DFT results

V3W2B4C3 (P-6m2)
functional: DFT-r2SCAN
shear modulus: 233 GPa
Young's modulus: 567 GPa